Computed values

the reactant complex of the gas-phase insertion BBr3 + SiHCl → BBr2SiHBrCl, singlet by ωB97X-D3(BJ) → entropy at 298 K and 1 bar relative to the separated reactants -158.5 J/(mol K), B-H distance (additional bond between the two reactants) 1.29 Å, B-H Mayer bond order (additional bond between the two reactants) 0.55, total Hirshfeld charge on the first reactant's atoms -0.10 e
the product complex of the gas-phase ligand exchange RhF6 + BCl3 → RhClF5 + BCl2F, quartet by ωB97X-D3(BJ) → entropy at 298 K and 1 bar relative to the separated reactants -137.4 J/(mol K), F-B distance (additional bond between the two reactants) 1.47 Å, F-B Mayer bond order (additional bond between the two reactants) 0.73, total Hirshfeld charge on the first reactant's atoms -0.15 e, net spin population on the first reactant's atoms 1.98
pre-reactive complex for the protonolysis reaction B(CH₃)₃ + CH₃CH₂OH → B(CH₃)₂(OCH₂CH₃) + CH₄ in the gas phase, in the singlet electronic state by ωB97X-D3(BJ) → entropy at 298 K and 1 bar relative to the separated reactants -168.8 J/(mol K), total Hirshfeld charge on the first reactant's atoms -0.31 e
the product complex of the gas-phase ligand exchange Pt(CH3)2F4 + Al(CH3)3 → Pt(CH3)3F3 + Al(CH3)2F, singlet by ωB97X-D3(BJ) → entropy at 298 K and 1 bar relative to the separated reactants -204.5 J/(mol K), F-Al distance (additional bond between the two reactants) 1.80 Å, F-Al Mayer bond order (additional bond between the two reactants) 0.64, total Hirshfeld charge on the first reactant's atoms -0.13 e
pre-reactive complex for gas-phase ligand exchange between ReF₆ and TiCl₄ to form ReClF₅ and TiCl₃F, spin doublet by ωB97X-D3(BJ) → entropy at 298 K and 1 bar relative to the separated reactants -119.6 J/(mol K), total Hirshfeld charge on the first reactant's atoms 0.03 e, net spin population on the first reactant's atoms 1.00
reactant complex of the gas-phase abstraction Mo((CH3)3CN)2(N(CH3)2)2 + H → Mo((CH3)3CN)2(CH3NCH2)(N(CH3)2) + H2, spin doublet by ωB97X-D3(BJ) → entropy at 298 K and 1 bar relative to the separated reactants -77.7 J/(mol K), total Hirshfeld charge on the first reactant's atoms -0.03 e, net spin population on the first reactant's atoms 0.08
reactant complex of the gas-phase reaction MoH2Cp2 + SiCl(OSiH3)3 → MoHCp2Cl + SiH(OSiH3)3, singlet; second reactant: a molecular model of a chloride; surface modeled: silica by ωB97X-D3(BJ) → entropy at 298 K and 1 bar relative to the separated reactants -191.5 J/(mol K), total Hirshfeld charge on the first reactant's atoms 0.06 e
intermediate of the gas-phase ligand exchange ScCp2Cl + Al(CH3)3 → Sc(CH3)CpCl + Al(CH3)2Cp, spin multiplicity 1, containing both the breaking and the forming bonds by ωB97X-D3(BJ) → entropy at 298 K and 1 bar relative to the separated reactants -211.0 J/(mol K), Sc-Al distance (additional bond between the two reactants) 3.00 Å, Sc-Al Mayer bond order (additional bond between the two reactants) 0.13, total Hirshfeld charge on the first reactant's atoms 0.04 e
gas-phase complex formed between YCl₃ and HN(CH₃)₂ before protolysis releases HCl and leaves Y(N(CH₃)₂)Cl₂, in the singlet electronic state by ωB97X-D3(BJ) → entropy at 298 K and 1 bar relative to the separated reactants -155.7 J/(mol K), total Hirshfeld charge on the first reactant's atoms -0.32 e
reactant complex (RC) of the silylation AlF₃(g) + Si₂Cl₆(g) → Al(SiCl₃)F₂(g) + SiCl₃F(g), in the singlet electronic state by ωB97X-D3(BJ) → entropy at 298 K and 1 bar relative to the separated reactants -151.2 J/(mol K), Al-Cl distance (additional bond between the two reactants) 2.39 Å, Al-Cl Mayer bond order (additional bond between the two reactants) 0.47, total Hirshfeld charge on the first reactant's atoms -0.28 e